DFT results

At the ωB97M-V//ωB97X-D3(BJ) level, dissociative electron attachment to gas-phase MgBr(OH) yielding Mg(OH)⁻ + Br (remark: not checked against measurements) shows a thermochemical onset at 0 K of 2.99 eV.